crystal  symmetry  system  theory  remark  surface energy σ [J/m²]
tetragonal ScAuGe  P4/nmm, #129  (100) surface plane, 9.5 Å film  PBEsol  doubtful: it includes the strain energy of another functional's geometry  0.93
monoclinic HfTiO4 (hafnium titanate)  P2_1, #4  (001) surface plane, 10.1 Å film  MACE-MPA-0 (machine-learned potential)  -  2.29
cubic ThPdSn  F-43m, #216  (110) surface plane, 9.5 Å film  PBEsol  -  1.47
CsCl-type ScCu  -  (110) surface plane, 13.8 Å film  SevenNet-l3i5 (machine-learned potential)  -  0.91
rock-salt HfN  Fm-3m  (001) surface, 11.3 Å film  PBE  -  1.47
trigonal MgZnO2  P3m1, #156  (11-20) surface plane, 8.2 Å film  PBEsol  doubtful: it includes the strain energy of another functional's geometry  1.39
tetragonal silver thiogallate  -  (110) surface plane, 8.2 Å film  PBE  -  0.34
tetragonal TiCoNiSi2  I-4m2, #119  (100) surface plane, 3.6 Å film  PBEsol  -  2.33
layered LiTiO2  -  (11-20) surface plane, 5.8 Å film  PBEsol  -  1.78
Ba2BiTaO6  C2/m  (010) surface, 9.0 Å film  PBEsol  -  0.92
TiN (titanium nitride)  -  (001) surface plane, 12.6 Å film  LDA  -  1.66
orthorhombic Pb3Sn2Se2Te3  Imm2, #44  (010) surface plane, 9.4 Å film  LDA  doubtful: it includes the strain energy of another functional's geometry  0.36
tetragonal SnP (tin monophosphide)  I4mm, #107  (100) surface plane, 9.5 Å film  PET-OMAD-S (machine-learned potential)  -  0.73
monoclinic K6Cl5Br  P2/m, #10  (110) surface plane, 7.9 Å film  PBE  -  0.36
monoclinic ZnSiO3 (zinc metasilicate)  C2/m, #12  (001) surface plane, 5.5 Å film  PBEsol  -  0.91
trigonal CdZn2O3  P3m1, #156  (11-20) surface plane, 10.1 Å film  PBEsol+D3  doubtful: it includes the strain energy of another functional's geometry  1.15
MnNi2  I4/mmm  (110) surface, 7.5 Å film  PBE  -  1.89
wurtzite boron phosphide  -  (11-20) surface plane, 7.9 Å film  LDA  -  2.03
orthorhombic Ta2NbGe6  C222, #21  (001) surface plane, 13.6 Å film  r²SCAN  doubtful: it includes the strain energy of another functional's geometry  1.91
wurtzite magnesium telluride  -  (10-10) surface plane, 15.8 Å film  SevenNet-0 (machine-learned potential)  -  0.28
CuPt-type PtAg  -  (10-10) surface plane, 5.7 Å film  PBE  -  1.36
monoclinic Mg3Zn2O5  C2/m, #12  (100) surface plane, 8.7 Å film  PBE  -  2.38
orthorhombic Ru2PAs  Pmn2_1, #31  (100) surface plane, 8.0 Å film  PET-MAD-S 1.6 (machine-learned potential)  -  1.50
tetragonal RhCu2  I4/mmm, #139  (001) surface plane, 16.4 Å film  PBE  -  1.53